Computed values

[DFT (PBEsol)] Ru5Mo3 (11-20) (P-6m2, #187), 6.8 Å thick: work function Φ = 4.32 eV
[DFT (r2SCAN)] B2 ScPt (Pm-3m), (110) surface, 9.2 Å film: work function Φ = 3.65 eV
[TM] SnAuCu (1 1 0) (F-43m, #216), 8.6 Å thick (remark: doubtful): work function Φ = 4.52 eV
[DFT (LDA)] ZrTi4Mn (C2/m), (110) surface, 7.8 Å film (remark: doubtful: the cells may differ in a second way, such as a distortion that only some of them made, so their differences needn't come from the stated change): work function Φ = 3.93 eV